compound & space group & functional & result \\
\hline
YBiO2S & P3m1, no. 156 & r²SCAN & elastic constant (C11) 174 GPa; elastic constant (C12) 82.8 GPa; elastic constant (C13) 81.4 GPa; elastic constant (C33) 190 GPa; elastic constant (C44) 66.9 GPa; elastic constant (C14) -1.6 GPa \\
La3CuGeSe7 & P6_3, no. 173 & r2SCAN+rVV10 and r2SCAN & elastic constant (C11) 101 GPa; elastic constant (C12) 34.2 GPa; elastic constant (C13) 41.4 GPa; elastic constant (C33) 88.5 GPa; elastic constant (C44) 30.9 GPa \\